Computed values

rhombohedral GeZrO3 (#160); DFT-r2SCAN; θD from the mean sound velocity: 408.3 K
orthorhombic Tl2PdF3Br (#38), sheared by +4.5% between the [001] and [100] axes; MS0; energy difference ΔE with respect to the unstrained lattice: 0.760 meV/atom; shear component of the stress tensor: 0.235 GPa
Ti6CoPt (I4/mmm), +1% biaxial strain in the (001) plane; DFT-PBEsol (remark: doubtful: the average over energy may be far from the value at the Fermi level itself, and can even change the other way); electronic DOS in a window of about ±0.2 eV centered on the Fermi energy: 1.236 states/eV per atom
triclinic C8H6N2O2S4 (#2), at 6 GPa; HSEsol; average electron effective mass: 0.49 m0
C4H5BrN2O (P-1), at 4 GPa; rVV10 (remark: without LO-TO splitting); top zone-centre optical mode: 3497 cm⁻¹
Ruddlesden–Popper Sr3Ti2O7; DFT-r2SCAN; formation energy from the elements: -3.4 eV atom⁻¹
orthorhombic Mg3TeSe2 (#71); DFT-HSE06; calculated direct gap Eg,dir: 1.542 eV; hole conductivity effective mass (directional harmonic mean): 0.461 m0
AlGaS2Se (Cmc21), -1.6% biaxial strain in the (010) plane; mTASK; hole conductivity effective mass (directional harmonic mean): 1.562 m0
Ni4AgCu (Amm2); DFT-PBEsol; magnetic moment: 0.3 μB per atom
tetragonal CoRuNi4Zn2C2 (#139); rev-vdW-DF2; electronic DOS in a window of about ±0.2 eV centered on the Fermi energy: 0.541 states/eV per atom
NaBiS2 (P4/mmm); B3LYP (remark: doubtful: it includes the strain energy of another functional's geometry); relative energy E_rel (reference: I41/amd ordering): 96.39 meV/atom
2H-BaNiO3 (#194), under biaxial strain of +2% in the (11-20) plane; DFT-HSE06; lattice strain perpendicular to the (11-20) planes: -1.087 %
monoclinic Ga3AlN2Sb2 (#6); DFT (LDA); electronic DOS in a window of about ±0.2 eV centered on the Fermi energy: 0.162 states/eV per atom
tetragonal Ta2MnPd9 (#123); PET-OMat-S (machine-learned potential); mean atomic volume: 15 Å³/atom
orthorhombic SrNiF4 (#63); MACE-MPA-0 (machine-learned potential); polycrystalline shear modulus in the Voigt-Reuss-Hill approximation: 31.06 GPa; Hill-averaged Young's modulus: 80.03 GPa; ν (Hill average): 0.288; polycrystalline longitudinal elastic wave velocity vl: 4.957 km/s; polycrystalline transverse sound velocity: 2.704 km/s; θD from the mean sound velocity: 368.4 K
cubic Rb2AgBiF6 (#225); DFT-PBEsol; 50th-percentile optical transition energy: 7.902 eV
tetragonal TaTi (#129), under biaxial strain of -3% in the (100) plane; DFT-r2SCAN; length of lattice vector c: 6.274 angstrom; density: 10.93 g/cc; mean nearest-neighbour distance: 2.822 angstrom; shortest center-to-vertex distance in the Ta coordination polyhedron: 2.822 angstrom; distance from Ta to its farthest first-shell neighbor: 3.453 angstrom; lattice strain perpendicular to the (100) planes: 4.410 %
Ni2Co4Al3 (P-3m1); DFT-r2SCAN; elastic stiffness c13: 70.34 GPa; elastic stiffness c33: 376.8 GPa; elastic stiffness c44: 59.25 GPa; highest spin magnetic moment among all atomic sites: 1.538 μB; ν (Hill average): 0.321; polycrystalline longitudinal elastic wave velocity vl: 6.194 km/s
hexagonal Ca3PdGa3Ge2 (#189), under biaxial strain of +1% in the (0001) plane; PBEsol+DMFT; calculated bandgap: 0.0 eV
Sr2Ir (C2/m); DFT-HSE06; compression modulus: 27 GPa
K4Pt2Te3Se (Cm), +0.8% biaxial strain in the (100) plane; DFT-r2SCAN; calculated direct gap Eg,dir: 1.395 eV
rhombohedral Ca3SeO6 (#148); DFT-r2SCAN; mean atomic volume: 12 Å³/atom
trigonal Zr3TiC2Sn2 (#156); DFT-HSE06; mean atomic volume: 17 Å³/atom
triclinic SnSi3Bi4S4 (#1); PET-OMat-S+D3(BJ) (machine-learned potential); mean atomic volume: 27 Å³/atom